First-principles data

* Co2 Nb1 Si2 [I4/mmm], +0.8% biaxial strain in the (100) plane: DFT (r2SCAN) density of states within about 0.2 eV of the Fermi level 0.447 states/eV per atom, energy relative to the unstrained cell 1.978 meV/atom, mean in-plane stress, positive in tension 3.139 GPa
* Al3 As4 In1 [I$\bar{4}$2m], on the lattice of InAl3P4: hybrid DFT (HSE06) calculated band gap 2.01 eV
* CrB-type WB, -2.4% uniaxial strain along [010]: DFT-LDA density of states within about 0.2 eV of the Fermi level 0.390 states/eV per atom, mean Fermi velocity 6.726 10⁵ m/s
* Ag4 Ni1 Pd1 [Pmmm], on the lattice of PtPdAg4: DFT (PBEsol) density of states within about 0.2 eV of the Fermi level 0.526 states/eV per atom